Ba2BiTaO6 [R-3] / PBEsol (remark: doubtful: the cell is unstable against strain in DFT) / elastic constant C11: 20.05 GPa / elastic constant C12: 309.1 GPa / elastic constant C13: 94.18 GPa / elastic constant C33: 183.3 GPa / elastic constant C44: -215.9 GPa
MgBi2 [P6/mmm] / r²SCAN (remark: doubtful: the cell is unstable against strain in DFT) / elastic constant C11: 45.75 GPa / elastic constant C12: 64.99 GPa / elastic constant C13: 21.23 GPa / elastic constant C33: 124.7 GPa / elastic constant C44: -3.61 GPa
zinc-blende lead telluride / PET-OMAD-S (machine-learned potential) / elastic constant C11: 26.69 GPa / elastic constant C12: 35.11 GPa / elastic constant C44: -8.90 GPa
IrNiSi2 [P4mm] / PBEsol (remark: doubtful: the cell is unstable against strain in DFT) / elastic constant C11: 182.6 GPa / elastic constant C12: 264.5 GPa / elastic constant C13: 164.2 GPa / elastic constant C33: 416.4 GPa / elastic constant C44: 118.7 GPa
beta-NiZn [Pm-3m] / LDA (remark: doubtful: the cell is unstable against strain in DFT) / elastic constant C11: 216.5 GPa / elastic constant C12: 218.2 GPa / elastic constant C44: 140.6 GPa
titanium dioxide [P4_2/nmc] / optB88-vdW (remark: doubtful: the cell is unstable against strain in DFT) / elastic constant C11: 275.3 GPa / elastic constant C12: 328.8 GPa / elastic constant C13: 71.34 GPa / elastic constant C33: 170.8 GPa / elastic constant C44: -82.64 GPa
silver metavanadate [Fd-3m], on the lattice of AgSbO3 / PBE / elastic constant C11: 74.70 GPa / elastic constant C12: 76.89 GPa / elastic constant C44: 5.26 GPa
Ag2CaSiO4 [I-42m] / SevenNet-0 (machine-learned potential) / elastic constant C11: 120.7 GPa / elastic constant C12: 68.96 GPa / elastic constant C13: 39.12 GPa / elastic constant C33: 170.8 GPa / elastic constant C44: 13.25 GPa
Ba2CuSe3 [P-6] / PET-OMat-S (machine-learned potential) / elastic constant C11: 40.61 GPa / elastic constant C12: 49.08 GPa / elastic constant C13: 8.69 GPa / elastic constant C33: 62.25 GPa / elastic constant C44: -0.03 GPa
SnMgO2 [P4mm] / PBE+D3(BJ) (remark: doubtful: the cell is unstable against strain in DFT) / elastic constant C11: 98.74 GPa / elastic constant C12: 76.46 GPa / elastic constant C13: 8.22 GPa / elastic constant C33: 20.90 GPa / elastic constant C44: -6.24 GPa
tungsten triselenide [P4/nmm] / rev-vdW-DF2 / elastic constant C11: 70.21 GPa / elastic constant C12: 44.95 GPa / elastic constant C13: 7.32 GPa / elastic constant C33: 17.35 GPa / elastic constant C44: -0.46 GPa
Ag6InAuS4 [R-3] / PET-OMAD-S (machine-learned potential) / elastic constant C11: 71.85 GPa / elastic constant C12: 50.46 GPa / elastic constant C13: 59.79 GPa / elastic constant C33: 99.30 GPa / elastic constant C44: -1.46 GPa
bismuth [Im-3m] / CHGNet 0.3.0 (machine-learned potential) / elastic constant C11: 48.48 GPa / elastic constant C12: 52.21 GPa / elastic constant C44: -2.98 GPa
Na2TaNbSe6 [R3] / SevenNet-0 (machine-learned potential) / elastic constant C11: 54.61 GPa / elastic constant C12: 39.35 GPa / elastic constant C13: 28.78 GPa / elastic constant C33: 50.19 GPa / elastic constant C44: -9.35 GPa
MnCuSb [F-43m], on the lattice of MnPtSb / CHGNet 0.3.0 (machine-learned potential) / elastic constant C11: 45.16 GPa / elastic constant C12: 47.74 GPa / elastic constant C44: 1.82 GPa
bcc hafnium / PBE (remark: doubtful: the cell is unstable against strain in DFT) / elastic constant C11: 76.64 GPa / elastic constant C12: 115.2 GPa / elastic constant C44: 54.62 GPa
Ta2MoIn [Fm-3m] / PET-OMat-S (machine-learned potential) / elastic constant C11: 145.9 GPa / elastic constant C12: 193.9 GPa / elastic constant C44: 31.83 GPa
bismuth oxysulfide [I4/mmm], on the lattice of Bi2O2Se / PBEsol / elastic constant C11: 149.4 GPa / elastic constant C12: 61.35 GPa / elastic constant C13: 31.51 GPa / elastic constant C33: 119.5 GPa / elastic constant C44: -12.17 GPa
NiTi2 [Fm-3m] / MACE-MPA-0 (machine-learned potential) / elastic constant C11: 140.1 GPa / elastic constant C12: 90.41 GPa / elastic constant C44: -0.16 GPa
Cs2AgScCl6 [P-3m1] / PET-OMat-S (machine-learned potential) / elastic constant C11: 19.26 GPa / elastic constant C12: 6.55 GPa / elastic constant C13: 2.84 GPa / elastic constant C33: 25.73 GPa / elastic constant C44: 0.27 GPa
YIn2BN4 [I4/mmm] / PBE / elastic constant C11: 125.8 GPa / elastic constant C12: 50.76 GPa / elastic constant C13: 127.2 GPa / elastic constant C33: 476.6 GPa / elastic constant C44: -3.95 GPa
LiMgAuSn [F-43m], on the lattice of LiMgPdSn / PET-OMat-S (machine-learned potential) / elastic constant C11: 88.77 GPa / elastic constant C12: 91.16 GPa / elastic constant C44: 46.97 GPa
RbCuMnN2 [P-4m2] / MACE-MPA-0 (machine-learned potential) / elastic constant C11: 114.2 GPa / elastic constant C12: 20.48 GPa / elastic constant C13: 16.28 GPa / elastic constant C33: 88.23 GPa / elastic constant C44: -21.65 GPa
Hg2PBr [P3m1] / PET-OMAD-S (machine-learned potential) / elastic constant C11: 49.98 GPa / elastic constant C12: 46.29 GPa / elastic constant C13: 39.61 GPa / elastic constant C33: 102.4 GPa / elastic constant C44: -5.32 GPa
ScLuO3 [P3m1] / PBE (remark: doubtful: the cell is unstable against strain in DFT) / elastic constant C11: 265.6 GPa / elastic constant C12: 153.8 GPa / elastic constant C13: 104.8 GPa / elastic constant C33: 178.9 GPa / elastic constant C44: 79.60 GPa
cesium sulfide [P6_3/mmc], on the lattice of Cs2Se / PET-MAD-S 1.6 (machine-learned potential) / elastic constant C11: 18.69 GPa / elastic constant C12: 22.85 GPa / elastic constant C13: 4.67 GPa / elastic constant C33: 18.52 GPa / elastic constant C44: 8.86 GPa
MgZnSe2 [R-3m] / PET-OMat-S (machine-learned potential) (remark: doubtful: the cell is unstable against strain in DFT) / elastic constant C11: 93.86 GPa / elastic constant C12: 51.54 GPa / elastic constant C13: 34.14 GPa / elastic constant C33: 105.4 GPa / elastic constant C44: 8.39 GPa
bcc titanium / GFN1-xTB (tight binding) (remark: doubtful: the cell is unstable against strain in DFT) / elastic constant C11: 105.6 GPa / elastic constant C12: 147.5 GPa / elastic constant C44: 92.43 GPa
KNaO [F-43m] / PBE / elastic constant C11: 73.81 GPa / elastic constant C12: 13.24 GPa / elastic constant C44: -4.44 GPa
CdHfSb2 [P3m1] / MACE-MPA-0 (machine-learned potential) / elastic constant C11: 35.69 GPa / elastic constant C12: 40.33 GPa / elastic constant C13: 19.01 GPa / elastic constant C33: 71.95 GPa / elastic constant C44: 6.39 GPa
In2GaSbN4 [P3m1] / MACE-MPA-0 (machine-learned potential) / elastic constant C11: 167.4 GPa / elastic constant C12: 84.65 GPa / elastic constant C13: 82.73 GPa / elastic constant C33: 209.5 GPa / elastic constant C44: 1.56 GPa
cubic silver oxide [Pn-3m] / PBEsol / elastic constant C11: 89.56 GPa / elastic constant C12: 87.31 GPa / elastic constant C44: -2.15 GPa